Calculated properties

We ran rev-vdW-DF2//r2SCAN+rVV10 on the reaction Mo(cht)(CO)3 → Mo(cht)(CO)2* + CO (Mo(cht)(CO)3 = tricarbonyl(cycloheptatriene)molybdenum) at a full inhibitor layer of acetic acid (bound by AcOH + OH* → C2H3O2* + H2O; 3.4 per nm²), less one molecule per cell, on amorphous SiO2 surface bearing 4.1 OH groups per nm² (slab cell with a surface area of 1.45 nm²) (remark: not checked against measurements; one patch of a glass that a learned potential made; the slab has a lower form) and found that its reaction energy from the separated reactants to the separated products is 1.27 eV.

We ran r2SCAN on r2SCAN+rVV10 geometries on the reaction B-O + NH3 → B-NH2 + H-O of one molecule with one B-O bond in amorphous Si28B6P4O75 (BPSG, 3 B : 2 P : 14 Si) (at one 1.37 Å bond of the attacked BO3 unit, selected for low transition-state energy, the leaving O bridging 1 B and 1 Si at an angle of 144°) (remark: the same calculation in r2SCAN+rVV10 missed its lab check on reaction energies; the glass is a bond-switching model) and found that its ΔrE relative to the infinitely separated molecule and glass, negative if exoergic is 0.52 eV.

We ran rev-vdW-DF2//r2SCAN+rVV10 on the reaction SiMe3(NMe2) → C5H14NSi* + H* (by C-H scission; SiMe3(NMe2) = (dimethylamino)trimethylsilane) on bare (001) face of TiSi2 in the C54 structure (Strukturbericht notation) (slab cell with a surface area of 1.57 nm²) (remark: not checked against measurements; other bonds change too; the slab has a lower form) and found that its adsorbed-product state energy with respect to the isolated reactants is -0.42 eV.

When removal of the CF3C(O)CC(CF3)O ligand from adsorbed Rh(CF3C(O)CC(CF3)O) on Rh(111) to form Rh* + CF3C(O)CC(CF3)O* is calculated with RPBE//rev-vdW-DF2 (remark: this method puts whole depositions too far uphill), the ΔE_rxn (species adsorbed separately) is 0.00 eV.

When the reaction CH2NH* → CHNH* + H* on Al-terminated γ-TiAl(110) is calculated with RPBE//rev-vdW-DF2 (remark: not checked against measurements), the ΔE_rxn (species adsorbed separately) is -0.28 eV.

When the reaction MoF6 → MoF5* + F* on W(110), with half a layer of O in threefold hollows (2×1) (1.13 nm² cell) is calculated with optB88-vdW//r2SCAN+rVV10 (remark: not checked against measurements; other bonds change too), the adsorbed-product state energy with respect to the isolated reactants is -1.37 eV.

We ran RPBE//rev-vdW-DF2 on the reaction Pt(MeCp)(CH3)3* + H* → Pt(CH3)3* + MeCpH* on Si-terminated PtSi(011) (axes b < a < c) (MeCpH: 1-methylcyclopentadiene) (remark: this method puts whole depositions too far uphill) and found that its ΔE_rxn (species adsorbed separately) is -1.63 eV.

When the reaction CH3* + H* → CH4(g) (recombinative desorption) at two bonded surface atoms (Ga-CH3 and N-H) on otherwise uncovered (10-10) GaN at a lateral lattice strain of −3.0% (lateral cell area of 1.24 nm²) is calculated with rev-vdW-DF2//r2SCAN+rVV10 (remark: not checked against measurements), the net reaction energy to the desorbed, separated products is 1.57 eV, the ΔEr to the adsorbed product state, prior to desorption is 1.37 eV and the energy cost of desorbing the gaseous product from the surface is 0.19 eV.